DFT results

crystal, space group, system, theory, remark, result
MnIr5, "Cmmm, orthorhombic", -, DFT (LDA), doubtful: it includes the strain energy of another functional's geometry, formation enthalpy -0.04 eV per atom
Hg3SSe2, "P3m1, trigonal", -, Stillinger-Weber (force field), -, lowest optical-branch frequency at the BZ center (negative for an imaginary mode) 23.01 1/cm
RhCu, "I4_1/amd, tetragonal", -, DFT (LDA), -, computed band-gap energy 0.00 eV
Y6C3Se2S, C2/m, +1% biaxial strain in the (001) plane, DFT-PBEsol, without LO-TO splitting, maximum zone-center phonon frequency (no LO-TO splitting) 444 1/cm